First-principles data

[LDA] fcc nickel: bulk elastic modulus = 256 GPa; vs expt.: bulk modulus 190 GPa (polycrystal, 300 K)
[SevenNet-l3i5 (machine-learned potential)] Zr4NbN5 (R-3m) (remark: without LO-TO splitting): ω_max(Γ) = 470 cm⁻¹